DFT results

With transition-state theory on rev-vdW-DF2//r2SCAN+rVV10, we obtain for the reaction [C4H9S]* + Ru(EtCp)2 → EtCp* + [C4H9S]Ru(EtCp) (Ru(EtCp)2 = bis(ethylcyclopentadienyl)ruthenium) at a full inhibitor layer of butanethiol (bound by BuSH → C4H9S* + ½ H2; 5.7 per nm²), less one molecule per cell, on 0.25 ML O(hcp)/Ru(0001) in the (2×2) phase (surface cell area 1.76 nm², p = 10 Pa) (remark: not checked against measurements; an inhibitor lifts off the surface, over an unknown barrier; from a constrained structure, not a true saddle; the final products' energy is unknown; the reference layer relaxed to a lower form; with estimated vibrations) a log10 of the net rate per site in s⁻¹, ignoring competing reactions (150 °C) of -55.7, a log10 of the net rate per site in s⁻¹, ignoring competing reactions (250 °C) of -45.1 and a log10 of the net rate per site in s⁻¹, ignoring competing reactions (350 °C) of -37.9.
With optB88-vdW//r2SCAN+rVV10, we obtain for tetraisopropoxohafnium adsorbed on TiN(111), with a full layer of O in the places of the next N, and H on one O in three (1.62 nm² cell) (remark: not checked against measurements) a molecular adsorption energy (negative if bound) of -2.95 eV.
With transition-state theory on rev-vdW-DF2//r2SCAN+rVV10, we obtain for the reaction O-H* + MoO2Cl2 → O-MoO2Cl* + HCl at a full inhibitor layer of butylsilane (bound by SiH3(nBu) + H* → SiC4H11* + H2; 2.7 per nm²) on amorphous Al2O3 with 7.2 OH/nm² (surface cell area 1.11 nm², p = 10 Pa) (remark: not checked against measurements; one patch of a glass that a learned potential made; the slab has a lower form; with estimated vibrations) a Arrhenius activation energy of the reaction from the adsorbed state (400 °C) of 0.39 eV, a log10 of the rate constant of the reaction from the adsorbed state in s⁻¹ (400 °C) of 10.3, a log10 of the reverse rate constant in s⁻¹ (400 °C) of 10.5 and a log10 of the reaction probability per collision (400 °C) of -3.2.
With transition-state theory on HSE06-D3(BJ)//r2SCAN+rVV10, we obtain for the reaction [C5H7O2]* + HfCpCl3 → Cl* + [C5H7O2]Hf(C5H5)Cl2* (HfCpCl3 = trichloro(cyclopentadienyl)hafnium) at a full inhibitor layer of acetylacetone (enol) (bound by Hacac + OH* → C5H7O2* + H2O; 3.3 per nm²) on amorphous HfO2 with 6.7 OH/nm² (surface cell area 1.19 nm², p = 10 Pa) (remark: not checked against measurements; from a constrained structure, not a true saddle; in the adsorbed product the ligand only bridges to the surface; one patch of a glass that a learned potential made; the product can fall back, so it assumes a further step that takes 1 s; the true top may be higher; with estimated vibrations) a log10 of the net rate per site in s⁻¹, ignoring competing reactions (150 °C) of -11.3, a log10 of the net rate per site in s⁻¹, ignoring competing reactions (250 °C) of -11.4 and a log10 of the net rate per site in s⁻¹, ignoring competing reactions (350 °C) of -12.0.
With transition-state theory on optB88-vdW//r2SCAN+rVV10, we obtain for (1-ethyl-1,4-cyclohexadiene)(ethylbenzene)ruthenium adsorbed on a full inhibitor layer of trimethoxy(propyl)silane (bound by Si(nPr)(OMe)3 + H* → SiC5H13O2* + CH4O; 2.8 per nm²) on amorphous SiO2 with 4.1 OH per nm² (1.45 nm² cell) (remark: not checked against measurements; one patch of a glass that a learned potential made; the slab has a lower form; with estimated vibrations) a log10 of the rate constant of molecular desorption in s⁻¹ (150 °C) of 9.1 and a log10 of the rate constant of molecular desorption in s⁻¹ (250 °C) of 11.0.
Calculations on the reaction N-H* + Ru(EtCp)2 → N-Ru(EtCp)* + EtCpH (Ru(EtCp)2 = bis(ethylcyclopentadienyl)ruthenium) at a full inhibitor layer of pinacolborane (bound by HBpin + H* → BC6H12O2* + H2; 1.7 per nm²), less one molecule per cell, on a-Si3N4 slab terminated by NH2 (4.3 nm⁻²) and NH (4.3 nm⁻²) (surface cell area 1.16 nm², p = 10 Pa) with transition-state theory on ωB97M-V//r2SCAN+rVV10 (remark: not checked against measurements; its edge-sharing tetrahedra may be unusually reactive; one patch of a glass that a learned potential made; the slab has a lower form; with estimated vibrations) yield a Arrhenius activation energy of the reaction from the adsorbed state (250 °C) of 2.77 eV, a log10 of the rate constant of the reaction from the adsorbed state in s⁻¹ (250 °C) of -13.7, a log10 of the reverse rate constant in s⁻¹ (250 °C) of 9.8, a Arrhenius activation energy of desorption of the gaseous product (250 °C) of 0.82 eV, a log10 of the rate constant of desorption of the gaseous product in s⁻¹ (250 °C) of 10.5 and a log10 of the reaction probability per collision (250 °C) of -20.6.
With transition-state theory on r2SCAN+rVV10 (no better than guessing on published processes), we obtain for the initial uptake of tricarbonyl(trimethylenemethane)ruthenium with no inhibitor on clean copper (110) versus OH-terminated amorphous SiO2 (4.1 OH/nm²) (precursor partial pressure 10 Pa) (remark: this method missed its lab check on sticking probabilities; first steps on ideal surfaces, not a film's selectivity; one patch of a glass that a learned potential made; the reference surface relaxed to a lower form; the slab has a lower form; this approach missed its lab check on selectivity; uptake on Cu(110) may be too high) a log10 of the uptake rate on Cu(110) over that on SiO2 (150 °C) of 7.6.
Calculations on the reaction AlMe2(OiPr) → C5H12AlO* + H* (by C-H scission; AlMe2(OiPr) = isopropoxodimethylaluminium) at a full inhibitor layer of acetylacetone (enol) (bound by Hacac → C5H7O2* + ½ H2; 2.7 per nm²) on bare Cu(111) slab (surface cell area 1.48 nm², p = 10 Pa) with transition-state theory on r2SCAN+rVV10 (remark: not checked against measurements; the inhibitors move aside, over an unknown barrier; with estimated vibrations) yield a log10 of the rate constant of the reaction from the adsorbed state in s⁻¹ (250 °C) of -5.7.